AlP (space group F-43m) doped with O to 1.5×10²¹ cm⁻³ (6.25% substitution of P), neutral impurities periodically arranged on sites of 3m symmetry, undoped crystal's r2SCAN cell dimensions, no spin-orbit interaction by LAK on r2SCAN geometries (remark: not checked against measurements) → CBM weight on O 1.7 %, spin splitting at the bottom of the conduction band (E_minority − E_majority) -0.117 eV
AlSb (F-43m) with O on 3.12% of the Sb sites (5.4×10²⁰ cm⁻³), periodic array of neutral dopants, at the undoped r2SCAN+rVV10 lattice, site symmetry 3m, no spin-orbit coupling by HSE06 on r2SCAN geometries (remark: not checked against measurements) → CBM weight on O 0.3 %, spin splitting at the bottom of the conduction band (E_minority − E_majority) 0.022 eV